MoReGaC (P3̄m1), in the MoMnGaC lattice by HISS => density of states within about 0.2 eV of the Fermi level 0.495 states/eV per atom
CsRb₂RhO₄ (I4̄m2), -1% [001] uniaxial strain by r2SCAN meta-GGA => largest spin moment on one atom 0.931 μB, energy relative to the unstrained cell 0.311 meV/atom, uniaxial stress, positive in tension -0.330 GPa
VAu4 (C2/m), +3.6% shear strain between [010] and [100] by AM05 => theoretical band gap 0.00 eV
ZrCo5 (F-43m) by r2SCAN meta-GGA => density of states within about 0.2 eV of the Fermi level 1.112 states/eV per atom, spin polarisation near the Fermi level -62.35 %, shear modulus (Hill average) 61.43 GPa, Young's modulus (Hill average) 165.2 GPa, elastic constant C11 221.7 GPa, elastic constant C12 155.2 GPa
In₃Ga₃PSb₅ (Pmm2), (001) biaxial strain, ε_∥ = -3.6%, ε_⊥ = 0 by r2SCAN meta-GGA => density of states within about 0.4 eV of the Fermi level 0.354 states/eV per atom, mean in-plane stress, positive in tension -5.134 GPa
Ni₂MnGa (I4/mmm), 15 GPa by N12 => theoretical band gap 0.00 eV; vs lab value: Ni2MnGa (phase not stated) at ambient pressure: band gap 0 eV (metallic, no gap)
Ca₃HfMn₂O₉ (P3̄m1) by HSE06 hybrid DFT => theoretical smallest direct gap 3.612 eV, largest spin moment on one atom 2.846 μB
SrBi₂O₄ (C2/m) by r2SCAN+D3(BJ) => volume 17.9 Å³/atom
MgPt2 (Pnma) by PET-OMat-S (machine-learned potential) => shear modulus (Hill average) 63.72 GPa, Young's modulus (Hill average) 168.5 GPa, Poisson's ratio (Hill average) 0.322, longitudinal speed of sound in a polycrystal 4.079 km/s, transverse speed of sound in a polycrystal 2.090 km/s, elastic Debye temperature 278.2 K
NaAuI₆ (P1̄) by HSE06 hybrid DFT => theoretical smallest direct gap 1.575 eV, shear modulus (Hill average) 2.62 GPa, Young's modulus (Hill average) 6.64 GPa, Poisson's ratio (Hill average) 0.267, longitudinal speed of sound in a polycrystal 1.392 km/s, transverse speed of sound in a polycrystal 0.785 km/s
FeTi₂Te₄ (C2/m) by PET-OMat-S (machine-learned potential) => volume 23.5 Å³/atom
Pb3CdSe4 (P4/mmm), -4.5% uniaxial strain along [110] by MS-B86bl => theoretical band gap 0.00 eV